Simulation summary

We ran BEEF-vdW on rev-vdW-DF2 geometries on an ordered monolayer of the thiol C11H24OS (R-SH → RS* + ½ H2, R = 11-hydroxyundecyl) on (110) face of bare molybdenum (4.77 molecules per nm², 1 per cell) (remark: this kind of calculation missed its lab check; such changes were mostly too negative) and found that its work function difference (coated minus uncoated) is -2.55 eV.